Q: What does r²SCAN give for intermetallic ScTiPt2 [Cm, No. 8]?
A: The ΔEf is -1.16 eV/atom.